rhombohedral MgO$_4$Zn$_3$ in No. 160; SevenNet-l3i5 (machine-learned potential); ΔE$_f$ -1.73 eV/atom
orthorhombic O$_5$Ta$_2$(010) surface in No. 59, 13.1-Å-thick slab; PET-MAD-S 1.6 (machine-learned potential); surface energy per unit area 0.79 J m⁻²